Q: What does DFT-r2SCAN give for polar orthorhombic (Pca21) ZrO2 with Al on 6.25% of the cation sites and compensating vacancies on 1.56% of the O sites ((111) film at 0% biaxial strain, one quasi-random Zr30Al2O63 cell) (remark: not checked against measurements)?
A: The cell length a is 5.285 Å, the unit-cell edge b is 5.054 Å and the unit-cell parameter c is 5.072 Å.

Task: estimate the r²SCAN+rVV10 result for HfF4 adsorbed on Si(100)-(2×1), with one H on each dimer atom (coverage 0.85 per nm², intact).
Answer: minimum Hf-H distance between adsorbate Hf and surface H 2.45 Å and largest Δr(Hf–F) upon adsorption 0.024 Å

Task: estimate the DFT-r2SCAN result for W_Sc in L12 Al3Sc (remark: not checked against measurements).
Answer: defect relaxation volume -11.2 Å3, biaxial strain coefficient of the formation energy, (001) plane, tensile strain positive 104 meV/% and ∂E_form/∂ε for [100] uniaxial loading with free lateral relaxation, tensile strain positive 43 meV/%

Q: What does transition-state theory on ωB97M-V//r²SCAN+rVV10 give for HfCl4 adsorbed on β-Si3N4(0001) with 6.0 OH and 6.0 NH per nm² (1.50 nm² cell) (remark: not checked against measurements; includes a surface proton's move; the slab has a lower form)?
A: The Arrhenius parameter E_a of molecular desorption at 250 °C is 1.54 eV, the log10[k_des,mol (s⁻¹)] at 150 °C is -1.1, the log10[k_des,mol (s⁻¹)] at 250 °C is 2.4, the log10[k_des,mol (s⁻¹)] at 350 °C is 4.8 and the log10[k_des,mol (s⁻¹)] at 450 °C is 6.5.

Q: What does HSE06 ΔSCF on r²SCAN geometries give for a Zn atom (neighbours O at 1.85, 1.89 and 1.90 Å; nearest metal Ga at 2.88 Å; 2.46 Å from the defect) at an O vacancy (charge +2; the missing O was bonded to 1 In, 1 Ga and 1 Zn; nearest metals In at 2.4 Å, Zn at 2.5 Å, Ga at 3.0 Å, Ga at 3.4 Å and Zn at 3.8 Å) in low-density amorphous InGaZnO4 (4.75 g/cm³) (remark: not checked against measurements; a learned potential made the glass; includes a lasting rearrangement of the glass; without the cell's charged background, about 0.2 eV higher per unit of positive charge)?
A: The ΔE_B(Zn 2p) with respect to the pristine-film Zn average is -0.04 eV.

Task: estimate the ωB97M-V//ωB97X-D3(BJ) result for the dissociation of SiOCl⁻ into SiCl and O⁻ in the gas phase (remark: not checked against measurements).
Answer: dissociation energy at 0 K 7.30 eV

Task: estimate the PBEsol on HSE06 geometries result for the V_O-H_i associate in α-Al2O3 (space group R-3c, #167) (charge 0, spin 1/2, about C1 symmetry, nucleus: H with 2 Al at 1.65 to 1.81 Å, part of the defect, 2.26 Å from the atom with the most spin) (remark: this charge is never the stable one).
Answer: ¹H isotropic hyperfine coupling constant 63.4 MHz, axial component b of the ¹H hyperfine tensor (with A∥ = a + 2b) 18.5 MHz and Voronoi atomic spin population ρ 0.222 electrons

Task: estimate the r²SCAN + a Boltzmann size-effect model result for NiAs-type NiBi (single-crystalline, (10-10) top surface, in-plane current with I ⟂ [-12-10], specularity parameter p = 0 at all surfaces) (remark: not checked against measurements; its bulk resistivity comes from a calculation that missed its lab check).
Answer: ρ_film (5 nm, 295 K) 23.8 uOhm cm, ρ_film (10 nm, 295 K) 18.5 uOhm cm and ρ_film (20 nm, 295 K) 15.3 uOhm cm

Q: What does RPBE//rev-vdW-DF2 give for MoOCl4(ads) → MoOCl3(ads) + Cl(ads) on Mo(110) at a C2H5 precoverage of 3.6 nm⁻² (1.12 nm² of surface per periodic cell) (remark: the layer rearranges into a higher form than its reference, and a lower one may exist; the clean surface's value is doubtful; the top lies below the separated reactants or products)?
A: The change in apparent activation energy relative to the clean surface, both measured from the gas phase is 1.03 eV.

Q: What does HSE06 on r²SCAN geometries give for a Ga atom (bonded to 4 O at 1.81 to 1.88 Å) in amorphous multicomponent oxide with In, Ga and Zn cations in a mole ratio of 2:2:1 (quenched structure 2, no defects) (remark: such values missed their lab check; a learned potential made the glass)?
A: The gallium-71 quadrupolar coupling C_Q is 11.5 MHz.

Q: What does transition-state theory on optB88-vdW//r²SCAN+rVV10 give for the reaction O-H* + Ru(tmm)(CO)3 → O-Ru(CO)3(tmm·H)* (Ru(tmm)(CO)3 = tricarbonyl(trimethylenemethane)ruthenium) at a full inhibitor layer of (dimethylamino)dimethyl(octyl)silane (bound by SiMe2(nOct)(NMe2) + H* → SiC10H23* + C2H7N; 0.7 per nm²) on SiOCH model surface of methylated a-SiO2 (2.8 Si-CH3/nm², 1.4 OH/nm²) (10 Pa gas pressure, 1.45 nm² cell) (remark: not checked against measurements; one patch of a glass that a learned potential made; the product can fall back, so it assumes a further step that takes 1 s; the slab may have a lower form; with estimated vibrations)?
A: The common logarithm of the net per-site reaction rate in s⁻¹ at 150 °C, competition from other reactions ignored is -27.7, the common logarithm of the net per-site reaction rate in s⁻¹ at 250 °C, competition from other reactions ignored is -25.1 and the common logarithm of the net per-site reaction rate in s⁻¹ at 350 °C, competition from other reactions ignored is -23.3.

Q: What does DFT-HSE06 give for O vacancy near the amorphous ZrO2/amorphous SiO2 interface (distance to interface 1 = 3.1 Å, in a-SiO2, Si coordination number 2) (remark: one site in one model; a metastable level; this method missed its lab check; includes rebonding)?
A: The ΔQ between the relaxed geometries of charge states +1 and 0 is 18.3 amu^½ Å.

Q: What does harmonic transition-state theory on RPBE//rev-vdW-DF2 give for the reaction Ru(EtCp)(dmpd)* → Ru(cyclo[C(CH2CH2)CHCHCHCH])(dmpd)* + H* on Ru(10-11) (dmpd: 2,4-dimethylpentadienyl) (remark: the reactant is unbound in this method, so this means little)?
A: The lg(k_fwd/s⁻¹) at 200 °C is 0.1, the lg(k_fwd/s⁻¹) at 300 °C is 2.2 and the lg(k_fwd/s⁻¹) at 400 °C is 3.7.

Q: What does DD-PBE0 give for one Cl atom replacing one O atom in amorphous In-Zn oxide (In:Zn atomic ratio 1:2) (E_F at the conduction band edge, referenced to half the total energies of Cl2 and O2) (remark: a learned potential made the glass; not checked against measurements)?
A: The standard deviation of the site-dependent formation energy for the charge state q = +1 is 0.41 eV.

Q: What does DFT-r2SCAN give for a vacant Ge site near the interface between a SiO2 layer and the underlying Si0.75Ge0.25(001) held at the in-plane lattice constant of Si (6.3 Å into the Si0.75Ge0.25 from interface 1, at a site bonded to 1 Ge + 3 Si, Fermi level at the VBM of Si0.75Ge0.25, against Ge) (remark: one site in one model; not checked against measurements)?
A: The formation energy, charge state 0 is 3.72 eV and the formation energy, charge state -1 is 3.91 eV.

Task: estimate the PBE0-D3(BJ) result for the gas-phase reaction GaMe2(OtBu) → GaMe2(OH) + Me2C=CH2.
Answer: size of the imaginary frequency along the reaction coordinate at the transition state 1821 cm^-1, C-H distance of the breaking bond at the TS 1.366 Å, O-C distance of the breaking bond at the TS 1.941 Å and forming O-H bond length in the transition state 1.260 Å